| Formula | Space group | Case | Method | Calculated energy gap [eV] | experimental value |
|---|---|---|---|---|---|
| trigonal FrAu<sub>3</sub>S<sub>2</sub> | No. 164 | on the lattice of FrAg3S2 | HSE06 | 2.44 | - |
| γ-indium monoselenide | No. 160 | - | HSE06+D3 | 1.23 | band gap = 1.25 eV (γ, single crystal, 298 K, PL peak energy, exfoliated multilayer flake about 20 nm thick, photoluminescence) |
| Cs2Pb2I2Cl3Br | Amm2 | +1.8% shear strain between [100] and [001] | r2SCAN | 2.10 | - |
| cubic Hg<sub>3</sub>PbS<sub>4</sub> | No. 215 | - | HSE06 | 1.19 | - |